Task: estimate the DFT (PBE) result for the (101̄0) surface plane of CuSe (space group P6₃/mmc, No. 194) (10.1 Å thick).
Answer: work function φ 5.43 eV